Simulation summary

[r²SCAN + SOC] Ba3Sb2O (Pbam) (remark: The undoped crystal's own electrons and holes change the coefficient by 10 μV/K or more up to 10¹⁸ per cm³ at 600 K and up to 10¹⁹ at 900 K, and the second set's often at heavier doping and lower temperature too. Those values, of which some even have their sign reversed, hang on the gap, and on giving electrons and holes the same relaxation time. r2SCAN usually makes a gap too narrow. HSE06 gives these bands a gap of 0.90 eV): undoped thermopower at 300 K with ∇T along a = 196 uV/K, undoped thermopower at 600 K with ∇T along a = -94 uV/K, undoped thermopower at 900 K with ∇T along a = -152 uV/K